Computed values

* amorphous InGaZnO$_{4}$ with a low mass density of 4.75 g cm⁻³, O atom (neighbours Ga at 1.79 Å (which has 4 O), In at 2.09 Å (5 O), In at 2.21 Å (4 O); 2.82 Å from the defect) at an O vacancy (charge 0; the missing O was bonded to 1 In, 1 Ga and 1 Zn; nearest metals In at 1.5 Å, Zn at 1.7 Å, Ga at 2.7 Å, Zn at 2.9 Å and Zn at 3.5 Å): LAK ΔSCF on r²SCAN geometries (remark: not checked against measurements; a learned potential made the glass; includes a lasting rearrangement of the glass) O 1s XPS binding energy shift vs. the mean over O atoms in the defect-free film -0.75 eV